formula & space group & method & V/N [Å³ per atom] \\
\hline
K$_2$TeS$_2$ & Cmc2$_1$, No. 36 & DFT-HSE06 & 30 \\